r²SCAN gives NaBaPdH₃ (P6₃/mmc, No. 194) an elastic tensor component C11 of 75.6 GPa, an elastic tensor component C12 of 25.2 GPa, an elastic tensor component C13 of 15.5 GPa, an elastic tensor component C33 of 81.8 GPa and an elastic tensor component C44 of 4.2 GPa.